Calculated properties

1. L12 VIr3: DFT-LDA enthalpy of formation -0.49 eV atom⁻¹
2. Sc2GaN3 in Pmmn, no. 59: r2SCAN meta-GGA enthalpy of formation -1.52 eV atom⁻¹
3. MgPd5As in P4/mmm: r²SCAN-L enthalpy of formation -0.48 eV atom⁻¹
4. Hg7S2Se2Te3 in R3m, no. 160: r2SCAN meta-GGA enthalpy of formation -0.19 eV atom⁻¹
5. CaMgSi3 in Pmn2_1, no. 31: DFT-LDA (remark: doubtful: it includes the strain energy of another functional's geometry) enthalpy of formation -0.12 eV atom⁻¹
6. In4PbS3 in I4/mmm, no. 139: PET-MAD-S 1.6 (machine-learned potential) enthalpy of formation -0.39 eV atom⁻¹
7. Li2ZnBr4 in I-4, no. 82: LAK (remark: doubtful: it includes the strain energy of another functional's geometry) enthalpy of formation -1.61 eV atom⁻¹
8. L12 TiCo3 in Pm-3m, no. 221: DFT (PBEsol) enthalpy of formation -0.28 eV atom⁻¹
9. Cd3Zn5S6Se2 in P3m1, no. 156: MACE-MPA-0 (machine-learned potential) enthalpy of formation -0.70 eV atom⁻¹
10. CsInBr2 in R-3m: PET-MAD-S 1.6 (machine-learned potential) enthalpy of formation -1.45 eV atom⁻¹
11. HfTaGe in Ima2, no. 46: r²SCAN+D3(BJ)-ATM+SOC enthalpy of formation -0.55 eV atom⁻¹
12. SrLaYAg in P4mm, no. 99: optPBE-vdW enthalpy of formation -0.13 eV atom⁻¹
13. Al4P2AsSb in Amm2, no. 38: vdW-DF-cx (remark: doubtful: it includes the strain energy of another functional's geometry) enthalpy of formation -0.40 eV atom⁻¹
14. CaRhZn2 in R3m, no. 160: r²SCAN+SOC enthalpy of formation -0.39 eV atom⁻¹
15. BaMgSbF in P4/nmm: r2SCAN meta-GGA enthalpy of formation -2.21 eV atom⁻¹
16. Hf4O in Pm-3m, no. 221: HSE06 hybrid DFT enthalpy of formation -1.04 eV atom⁻¹
17. Ag3H2F in I4/mmm: DFT (PBEsol) enthalpy of formation -0.10 eV atom⁻¹
18. CaAuAs in P63mc: PET-OMAD-S (machine-learned potential) enthalpy of formation -0.88 eV atom⁻¹
19. BaMg2Pb3S6 in C2/m, no. 12: MACE-MPA-0+D3(BJ) (machine-learned potential) enthalpy of formation -1.14 eV atom⁻¹
20. BaSrHgP2 in Cmc21: HSE06 hybrid DFT (remark: doubtful: it includes the strain energy of another functional's geometry) enthalpy of formation -0.95 eV atom⁻¹
21. Sc2CuAgSe4 in Cm: r²SCAN+rVV10 (remark: doubtful: it includes the strain energy of another functional's geometry) enthalpy of formation -1.25 eV atom⁻¹
22. NbRhIr2 in P4/mmm, no. 123: DFT-LDA enthalpy of formation -0.60 eV atom⁻¹
23. Ba3TaN3 in Cmcm: r2SCAN meta-GGA enthalpy of formation -0.98 eV atom⁻¹
24. Fr2RbBiH2F4 in I4/mmm, no. 139: DFT (PBEsol) enthalpy of formation -1.70 eV atom⁻¹
25. GaVO4 in Cmcm, no. 63: MS-B86bl enthalpy of formation -1.99 eV atom⁻¹
26. ZnCd3Se4 in P-43m: r2SCAN meta-GGA enthalpy of formation -0.77 eV atom⁻¹
27. Hf2ZrIr6Pt3 in C2/m, no. 12: rev-vdW-DF2 (remark: doubtful: it includes the strain energy of another functional's geometry) enthalpy of formation -0.89 eV atom⁻¹
28. NaBaSrO6I in R3: DFT-LDA (remark: doubtful: it includes the strain energy of another functional's geometry) enthalpy of formation -2.06 eV atom⁻¹
29. Mo6AlGe in Pm-3, no. 200: DFT (PBEsol) enthalpy of formation -0.24 eV atom⁻¹
30. Ca3Mg3In2 in P-62m, no. 189: DFT (PBEsol) enthalpy of formation -0.24 eV atom⁻¹
31. H2AsPZrO6 in P3m1, no. 156: MACE-MPA-0+D3(BJ) (machine-learned potential) enthalpy of formation -1.96 eV atom⁻¹
32. Mn3AgAs in P-4m2: HSE06 hybrid DFT (remark: doubtful: it relaxed to a cell whose proportions differ from the given one's by over 8%) enthalpy of formation 0.09 eV atom⁻¹